First-principles data

hydroxylated monoclinic HfO2 (001) facet with 7.6 μ-OH groups per nm², surface Hf atom (bonded to 8 O; 4.2 Å below the adsorbate-free surface's top heavy atom) beside reacted F2 (split into 2 × F (on Hf)), coverage 0.95 per nm² / PBEsol ΔSCF on r2SCAN+rVV10 geometries (remark: its lab check passed, but had no case like this; its calibration, in a metal, may not carry over; other products may be lower; less sure for a transition metal in a compound) / core-level Hf 4f7/2 binding energy (from the vacuum level of the adsorbate-free surface, calibrated to one measured line) 21.21 eV